| formula | symmetry | system | theory | remark | result |
|---|---|---|---|---|---|
| ordered TaNiGe0.5Si0.5 | Pmc2_1 | - | DFT (PBEsol) | - | density of states within about 0.4 eV of the Fermi level 0.556 states/eV per atom |
| Mg4Pd2GaAl | P-6m2 | Pt substituting for Pd (next to 3 Al and 8 Mg), 1 in 8 | vdW-DF3-opt2 | doubtful | density of states within about 0.4 eV of the Fermi level 0.276 states/eV per atom |
| MnCu3Al6 | P3m1 | mercury incorporated on the aluminum sublattice (Hg_Al) (site 3 of 6), sublattice concentration 1/24 | DFT (PBEsol) | - | density of states within about 0.4 eV of the Fermi level 0.366 states/eV per atom; spin polarisation near the Fermi level -37.14 %; largest spin moment on one atom 1.623 μB |
| TiWPt2Si4 | P4/mmm | neutral vacant tungsten site (Va_W), 32-atom simulation cell | r2SCAN+SOC | - | density of states within about 0.4 eV of the Fermi level 0.451 states/eV per atom |